| formula | space group | theory | resistivity temperature coefficient α at 300 K [% per K] | volume resistivity at 77 K [μΩ·cm] | ρ_wire (8 nm, 300 K, best of three axes) [μΩ·cm] | current-weighted average electron MFP ⟨ℓ⟩ at 300 K [nm] | Drude momentum relaxation time at 300 K [fs] | electron thermal conductivity k_e at 300 K (WF law) [W/mK] |
|---|---|---|---|---|---|---|---|---|
| CaTaIr2Al | I-4m2, #119 | PBEsol + spin-orbit coupling | 0.35 | 7.7 | 45 | 4.4 | 11 | 18 |
| Ca2Cu6P5 | I4/mmm | r2SCAN meta-GGA | 0.36 | 7.1 | 65 | 10 | 13 | 19 |
| ZrI3 | P63/mcm, #193 | PBEsol + spin-orbit coupling | 0.34 | 47 | 110 | 2.4 | 4.7 | 3.5 |
| Hf2Au | I4/mmm, #139 | r2SCAN meta-GGA | 0.34 | 4.8 | 40 | 12 | 16 | 34 |